{"compound": "antiperovskite PbSr3O", "expt.": "a = 5.15 Å (antiperovskite)", "method": "r²SCAN", "lattice constant a [Å]": 5.173, "density [g/cm³]": 5.830, "mean distance to the nearest neighbour [Å]": 2.801}
{"compound": "MoTi4N5", "space_group": "P-6m2", "system": "lattice fixed to that of W4MoN5", "method": "r²SCAN", "density of states within about 0.2 eV of the Fermi level [states/eV per atom]": 0.772}